Calculated properties

In(OH)2(H2O)-NH2 + Br2 reaction in water (In–N bond oxidation, cluster model of InN), multistep oxidation in 1 M etchant with 3 extra explicit solvent waters
functional: LC-ωPBE-D3(BJ)/SMD//B3LYP-D4
remark: this method missed its lab check; includes the metal's uptake of water; the metal may hold too few waters
Gibbs energy of the first intermediate relative to the separated reactants (with the bond whole and no new group other than water on the metal, 25 °C): 10.1 kJ/mol
Gibbs energy of the second intermediate relative to the separated reactants (with the bond whole and no new group other than water on the metal after the oxidant has split, 25 °C): -22.0 kJ/mol
Gibbs energy of the third transition state relative to the separated reactants (In-Br forms, 25 °C): 2.2 kJ/mol
Gibbs energy of the third intermediate relative to the separated reactants (with the bond whole and a new group other than water on the metal after the oxidant has split, 25 °C): -40.2 kJ/mol
Gibbs energy of the fourth transition state relative to the separated reactants (In-N breaks, 25 °C): -8.5 kJ/mol
Gibbs energy of the product complex relative to the separated reactants (25 °C): -63.5 kJ/mol

F⁻-induced Si–O bond scission in the SiO2 model cluster SiF3-OSiF3 in water, microsolvated by 3 extra waters, 1 mol/L etchant, associative route
functional: ωB97M-V/C-PCM//B3LYP-D4
remark: this method missed its lab check
Gibbs energy of the first intermediate relative to the separated reactants (adduct, 25 °C): -55.6 kJ/mol
Gibbs energy of the second transition state relative to the separated reactants (Si-O forms, 25 °C): -43.9 kJ/mol
Gibbs energy of the second intermediate relative to the separated reactants (adduct, 25 °C): -67.8 kJ/mol
Gibbs energy of the third transition state relative to the separated reactants (Si-O breaks and 3 H transfers, 25 °C): -26.4 kJ/mol
Gibbs energy of the product complex relative to the separated reactants (25 °C): -55.4 kJ/mol